Within HSE06, SrFeF₄ (I4/mcm, No. 140) is found to have an electronic permittivity of 2.23, a refractive index of 1.49, a birefringence of 0.012, a reflectance below the gap of 0.039 and an electronic polarisability of 6.13 Å³ per formula unit. Sm₂Pd₂Pb (P4/mbm, No. 127) was studied in r2SCAN, where its plasma energy (a) equals 3.5 eV and its plasma energy (c) equals 5.0 eV. Mobile electrons in Ba₃SiS₅ (I4/mcm, No. 140) was studied in HSE06 with spin–orbit coupling, where its Seebeck coefficient at 600 K (doping 1e+18 per cm³) equals -637 μV/K, its Seebeck coefficient at 600 K (doping 1e+19 per cm³) equals -440 μV/K, its Seebeck coefficient at 600 K (doping 1e+20 per cm³) equals -250 μV/K and its Seebeck coefficient at 600 K (doping 1e+21 per cm³) equals -100 μV/K. Mobile electrons in AgCu₂PS₄ (Pmn2₁, No. 31) was studied in HSE06 with spin–orbit coupling, where its highest power factor over relaxation time (with a coefficient of at least 100 microvolt per K, 300 K) equals 13 ×10¹⁰ W/(m K² s). Bi₂Te (P3̄m1, No. 164) was studied in r²SCAN+rVV10, where its mean phonon frequency (Bi) equals 72 cm-1 and its mean phonon frequency (Te) equals 87 cm-1. Within r²SCAN with spin–orbit coupling, holes in InGaF4 (C2/c) is found to have a Seebeck coefficient at 600 K (doping 1e+18 per cm³) of 639 μV/K, a Seebeck coefficient at 600 K (doping 1e+19 per cm³) of 441 μV/K, a Seebeck coefficient at 600 K (doping 1e+20 per cm³) of 246 μV/K and a Seebeck coefficient at 600 K (doping 1e+21 per cm³) of 71 μV/K. Mg₃Hg₂Se₅ (I4̄m2, No. 119) was studied in r²SCAN with spin–orbit coupling (remark: The undoped crystal's own electrons and holes change the coefficient by 10 μV/K or more up to 10¹⁸ per cm³ at 900 K, and the second set's often at heavier doping and lower temperature too. Those values hang on the gap, and on giving electrons and holes the same relaxation time. r2SCAN usually makes a gap too narrow. HSE06 gives these bands a gap of 1.35 eV), where its undoped conductivity over relaxation time (600 K) equals 0.00051 ×10¹⁸ per Ω m s and its undoped conductivity over relaxation time (900 K) equals 0.018 ×10¹⁸ per Ω m s. Within HSE06 with spin–orbit coupling, holes in Cd4TeS3 (R3m) is found to have a highest power factor over relaxation time (300 K) of 3.7 ×10¹⁰ W/(m K² s), a highest power factor over relaxation time (600 K) of 6.4 ×10¹⁰ W/(m K² s) and a highest power factor over relaxation time (900 K) of 8.6 ×10¹⁰ W/(m K² s). Within r2SCAN, La₂Ru₃RhGe₄ (P4̄m2, No. 115) is found to have a plasma energy of 3.7 eV, a root mean square Fermi speed of 0.49 ×10⁶ m/s, a coupling weighted logarithmic mean phonon energy of 15 meV, a coupling weighted root mean square phonon energy of 18 meV, a lambda times mean square phonon energy of 94 meV² and a phonon energy below which half of lambda lies of 14 meV. SbS₂ (C2/m, No. 12) was studied in r²SCAN with spin–orbit coupling, where its undoped carriers of each sign (600 K) equals 3.4e+14 per cm³ and its undoped carriers of each sign (900 K) equals 4.9e+16 per cm³. BaCu₃Ti₄O₁₂ (Im3̄, No. 204) was studied in r2SCAN (remark: has imaginary modes; without LO-TO splitting), where its top optical phonon equals 686 cm-1. monoclinic Cu2SiS3 (Cc) was studied in r2SCAN, where its energy of formation equals -0.53 eV/atom. YPt4Au (F-43m) was studied in PBEsol with spin–orbit coupling, where its superconducting gap equals 0.30 meV, its gap spread equals 31 %, its London penetration depth equals 59 nm, its coherence length equals 190 nm, its Sommerfeld coefficient with phonon enhancement equals 15 mJ/(K² mol of formula units) and its states of both spins at Fermi level equals 0.61 per eV per atom. HgCdSe2 (P3m1) was studied in r²SCAN+rVV10 (remark: without LO-TO splitting), where its top optical phonon equals 185 cm-1. 3R-MoSeS (R3m, No. 160) was studied in r²SCAN+rVV10 and r²SCAN, where its largest shear thickness coupling k2 equals 2.5 %, its largest clamped film e31f equals 0.68 C/m² and its largest harvesting figure equals 3.3 GPa. Within r²SCAN+rVV10, AtCl₃ (Cmc2₁, No. 36) (remark: without LO-TO splitting) is found to have a top optical phonon of 320 cm-1. Ta₂Ir₂GaSb (I4̄2d, No. 122) was studied in r2SCAN (remark: signs depend on the cell's orientation), where its electrons' part of the Pockels coefficient (r41) equals 0.93 pm/V and its electrons' part of the Pockels coefficient (r63) equals 0.93 pm/V. Within r²SCAN+U, CaFe₄O₆ (Cmcm, No. 63) is found to have a highest phonon frequency of 679 cm-1, a mean phonon frequency of 316 cm-1, a Debye temperature of the mean phonon frequency of 606 K, a widest phonon gap of 0 cm-1, a zero point energy of 58.7 meV/atom and an isochoric specific heat at 298 K of 0.620 J/(g K). Sc₂Se₃ (C2/c, No. 15) (calculated at 300 K) was studied in r2SCAN, where its cubic forces at classical thermal displacements percent of harmonic equals 19, its four phonon percent of heat carrying phonons scattering equals 7 and its tunnelling percent of conductivity equals 5. Mg₂Ga₂S₅ (P3̄m1, No. 164) was studied in r²SCAN+rVV10, where its mean on site force constant (Mg) equals 95 N/m, its mean on site force constant (Ga) equals 182 N/m and its mean on site force constant (S) equals 138 N/m. Within r2SCAN, Mg₂(BO₃)F (Pnma, No. 62) is found to have a rms displacement at 298 K (O, a) of 0.072 Å, a rms displacement at 298 K (O, b) of 0.086 Å, a rms displacement at 298 K (O, c) of 0.079 Å, a rms displacement at 298 K (F, a) of 0.080 Å, a rms displacement at 298 K (F, b) of 0.086 Å and a rms displacement at 298 K (F, c) of 0.077 Å. schafarzikite-type ZnSb₂O₄ was studied in r2SCAN, where its highest polar longitudinal frequency equals 717 cm-1. Mobile electrons in Rb₂P₃ (Fmmm, No. 69) was studied in r²SCAN with spin–orbit coupling (remark: The undoped crystal's own electrons and holes change the coefficient by 10 μV/K or more up to 10¹⁸ per cm³ at 900 K, and the second set's often at heavier doping and lower temperature too. Those values hang on the gap, and on giving electrons and holes the same relaxation time. r2SCAN usually makes a gap too narrow. HSE06 gives these bands a gap of 1.35 eV), where its Seebeck coefficient at 900 K (doping 1e+18 per cm³) equals -556 μV/K, its Seebeck coefficient at 900 K (doping 1e+19 per cm³) equals -440 μV/K, its Seebeck coefficient at 900 K (doping 1e+20 per cm³) equals -254 μV/K and its Seebeck coefficient at 900 K (doping 1e+21 per cm³) equals -118 μV/K. Na3GaB4O9 (P21/m) (at 600 K) was studied in r2SCAN, where its lattice thermal conductivity (a) equals 1.3 W/(m K), its lattice thermal conductivity (b) equals 2.0 W/(m K) and its lattice thermal conductivity (c) equals 2.0 W/(m K).